Computed values

tetragonal In$_{7}$AgBa$_{2}$ (space group P$\bar{4}$m2, tetragonal), neutral vacancy on the In sublattice (VIn) (site 1 of 5), supercell size: 30 atoms, reference: pure elements by r2SCAN+SOC (remark: doubtful: it includes the strain energy of another functional's geometry) => defect formation enthalpy ΔH$_{f}$ 1.0 eV
tetragonal AlZn$_{2}$Rh$_{4}$Ti (space group P4/mmm, tetragonal), neutral vacancy on the Ti sublattice (VTi), supercell size: 32 atoms, reference: pure elements by PET-OMat-S (machine-learned potential) => defect formation enthalpy ΔH$_{f}$ 3.9 eV